First-principles data

HSE06 predicts that Si7Ge3Sn4 (space group P1, triclinic) has a theoretical occupied-unoccupied gap of 0.000 eV.
SCAN gives a neutral Te vacancy in Ag2HgSnS3Te (space group Cm) (32-atom cell) a theoretical occupied-unoccupied gap of 0.177 eV.
r²SCAN gives Se at the S position in ordered Mg0.25Zn0.75S (space group I-42m, tetragonal) (1 in every 16 substituted) a theoretical occupied-unoccupied gap of 2.923 eV.
r²SCAN predicts that Bi at the Pb position (site 2 of 2) in RbNaPb2As2 (space group P3m1, trigonal) (1 in every 8 substituted) has a theoretical occupied-unoccupied gap of 0.000 eV.